We ran DFT (r2SCAN) on sodium hydride (F4̄3m) and found that its hydrostatic piezoelectric charge coefficient is 0.0 pC/N, its maximum shear-mode piezoelectric charge coefficient is 27.8 pC/N and its maximum thickness-shear electromechanical coupling coefficient k² is 17.4 %.
When Bi1 Cs2 F6 Tl1 (R3̄) is calculated with r2SCAN+rVV10, the total magnetic moment per atom is 0.00 μ_B/atom.